Computed values

Compound; Symmetry; Theory; Calculated minimum direct band gap [eV]; Calculated band-gap energy (incl. SOC) [eV]; Calculated min. direct gap (incl. SOC) [eV]
CsAgSeBr₆; P312; HSE06; 2.60; 2.44; 2.44